Calculated properties

r2SCAN meta-GGA predicts that CdNi$_{2}$Pr$_{2}$ (space group Cmmm, no. 65) has an enthalpy of formation of -0.33 eV atom⁻¹.

r2SCAN+rVV10 gives S$_{12}$Ta$_{7}$ (space group C2/m, no. 12) an enthalpy of formation of -1.24 eV atom⁻¹.